Computed values

PET-OMat-S (machine-learned potential) predicts that ordered AlAs0.5Sb0.5 in P3m1 has a formation energy of -0.27 eV/atom. PET-OMat-S (machine-learned potential) gives AuBe intermetallic in R-3m a formation energy of 0.06 eV/atom. PBE+D3(BJ) gives InBAsN in R3m a formation energy of -0.10 eV/atom. DFT-PBE gives TiSiC2 in P3m1 (P3m1 ordering, 12% unlike pairs) a formation energy of -0.20 eV/atom. MACE-MPA-0 (machine-learned potential) gives lithium silver oxide (LiAg7O4) in R-3m a formation energy of -0.38 eV/atom. PW91 predicts that niobium molybdenum nitride (NbMoN2) in P-6m2 has a formation energy of -0.85 eV/atom. MACE-MPA-0 (machine-learned potential) gives scandium copper indium oxide (ScCu2InO4) in P2/m a formation energy of -1.87 eV/atom. DFT-r2SCAN gives tantalum vanadium sulfide (TaVS5) in P2/m (remark: doubtful: it includes the strain energy of another functional's geometry) a formation energy of -0.67 eV/atom. DFT-PBEsol gives zirconium nickel silicide (Zr7NiSi8) in Pm a formation energy of -0.84 eV/atom. optB88-vdW gives MgY4ScFe2 intermetallic in R-3m (remark: doubtful: it includes the strain energy of another functional's geometry) a formation energy of 0.19 eV/atom. SevenNet-l3i5 (machine-learned potential) gives zirconium tantalum titanium silicide (ZrTaTi6Si8) in Pmm2 a formation energy of -0.51 eV/atom. DFT-PBEsol gives Se2MoO9 in Cmmm a formation energy of -0.77 eV/atom.